First-principles data

HISS run on ZrFeH [Pmma] finished: theoretical band gap = 0.00 eV